Calculated properties

HfBe₂ (11-20) (space group P6/mmm, #191), thickness t = 7.5 Å by DFT (LDA) (remark: doubtful: it includes the strain energy of another functional's geometry) → surface energy per unit area 2.81 J m-2
Co₂PrSi₂ (100) (space group I4/mmm, #139), thickness t = 5.8 Å by DFT-PBEsol → surface energy per unit area 2.10 J m-2
UAsTe (100) (space group P4/nmm, #129), thickness t = 10.2 Å by PET-OMat-S (machine-learned potential) → surface energy per unit area 0.86 J m-2
InAgBaP₂ (110) (space group C2/m, #12), thickness t = 8.1 Å by PET-OMat-S (machine-learned potential) → surface energy per unit area 0.47 J m-2
Zn₃PtBa (010) (space group Cmc2₁, #36), thickness t = 12.0 Å by PET-OMAD-S (machine-learned potential) → surface energy per unit area 0.55 J m-2
Sc2RuPd (space group P4/mmm), (110) surface, 6.8 Å film by hybrid DFT (HSE06) (remark: doubtful: it includes the strain energy of another functional's geometry) → surface energy per unit area 1.88 J m-2
NbFe3Ga2 (space group P-3m1), (10-10) surface, 7.1 Å film by MACE-MPA-0 (machine-learned potential) → surface energy per unit area 1.97 J m-2
Al₂Ga₂Mn₃ (100) (space group C2/m, #12), thickness t = 12.1 Å by N12 (remark: doubtful: it includes the strain energy of another functional's geometry) → surface energy per unit area 1.96 J m-2
YLuO₄ (010) (space group Cm, #8), thickness t = 3.6 Å by r2SCAN+D3(BJ)-ATM → surface energy per unit area 1.50 J m-2
Ag₃Pt (11-20) (space group R-3m, #166), thickness t = 5.6 Å by HISS (remark: doubtful: it includes the strain energy of another functional's geometry) → surface energy per unit area 1.24 J m-2
Fe2CoNi3 (space group Cmmm), (100) surface, 6.9 Å film by r2SCAN+rVV10 (remark: doubtful: it includes the strain energy of another functional's geometry) → surface energy per unit area 2.92 J m-2
Zr2AuAg (space group P4mm), (110) surface, 7.4 Å film by hybrid DFT (HSE06) (remark: doubtful: it includes the strain energy of another functional's geometry) → surface energy per unit area 1.63 J m-2
SnIn₂Au₃ (010) (space group P2₁/m, #11), thickness t = 7.7 Å by hybrid DFT (HSE06) (remark: doubtful: it includes the strain energy of another functional's geometry) → surface energy per unit area 0.58 J m-2
Mo₂V₃Nb₂ (10-11) (space group R-3m, #166), thickness t = 11.2 Å by SevenNet-0 (machine-learned potential) → surface energy per unit area 3.07 J m-2
Bi₂In₃Sr₂ (110) (space group C2/m, #12), thickness t = 4.7 Å by N12 (remark: doubtful: it includes the strain energy of another functional's geometry) → surface energy per unit area 0.43 J m-2
Zn₂PdTi (110) (space group F-43m, #216), thickness t = 6.5 Å by rMS-RPBEl (remark: doubtful: it includes the strain energy of another functional's geometry) → surface energy per unit area 1.57 J m-2
CaY2Ru (space group P4/mmm), (110) surface, 12.0 Å film by hybrid DFT (HSE06) (remark: doubtful: it includes the strain energy of another functional's geometry) → surface energy per unit area 1.01 J m-2
Sc2ZrPd3 (space group P4/mmm), (110) surface, 9.1 Å film by DFT-PBEsol → surface energy per unit area 1.38 J m-2
Mo₄Zr (100) (space group I4/m, #87), thickness t = 7.2 Å by hybrid DFT (HSE06) (remark: doubtful: it includes the strain energy of another functional's geometry) → surface energy per unit area 2.72 J m-2
MoNb₂Ti (110) (space group Fm-3m, #225), thickness t = 4.5 Å by optB88-vdW (remark: doubtful: it includes the strain energy of another functional's geometry) → surface energy per unit area 2.24 J m-2
TlLaSeTe (11-20) (space group R3m, #160), thickness t = 8.9 Å by hybrid DFT (HSE06) → surface energy per unit area 0.47 J m-2
Mo₃NbTi₂ (010) (space group Amm2, #38), thickness t = 6.5 Å by r2SCAN+SOC (remark: doubtful: it includes the strain energy of another functional's geometry) → surface energy per unit area 2.62 J m-2
Ru₅Hf₄Y (110) (space group P4/mmm, #123), thickness t = 9.1 Å by HSE03 (remark: doubtful: it includes the strain energy of another functional's geometry) → surface energy per unit area 2.45 J m-2
CaY2Zn2 (space group P4/mbm), (101) surface, 11.8 Å film by r2SCAN+rVV10 (remark: doubtful: it includes the strain energy of another functional's geometry) → surface energy per unit area 1.12 J m-2
PdBaGeSi₂ (100) (space group I4mm, #107), thickness t = 8.8 Å by optPBE-vdW (remark: doubtful: it includes the strain energy of another functional's geometry) → surface energy per unit area 0.81 J m-2
LaPdGe2 (space group Cmcm), (001) surface, 8.8 Å film by DFT-PBEsol → surface energy per unit area 1.07 J m-2
InLiK₂As₂ (110) (space group Cmce, #64), thickness t = 4.9 Å by DFT (r2SCAN) → surface energy per unit area 0.51 J m-2
Al₄MoTi (110) (space group Imma, #74), thickness t = 8.2 Å by MACE-MPA-0 (machine-learned potential) → surface energy per unit area 1.80 J m-2
TaBa₂S₂Se₂ (100) (space group I4/mmm, #139), thickness t = 11.9 Å by PET-OMat-S (machine-learned potential) → surface energy per unit area 0.48 J m-2
Ag₆Pd₂Mg (001) (space group C2/m, #12), thickness t = 12.0 Å by DFT-PBEsol → surface energy per unit area 1.28 J m-2
Zr₂Ge (100) (space group P4/nmm, #129), thickness t = 9.8 Å by hybrid DFT (HSE06) (remark: doubtful: it includes the strain energy of another functional's geometry) → surface energy per unit area 1.92 J m-2
MoV₂CrN₄ (11-20) (space group P3m1, #156), thickness t = 5.5 Å by DFT-PBEsol → surface energy per unit area 2.92 J m-2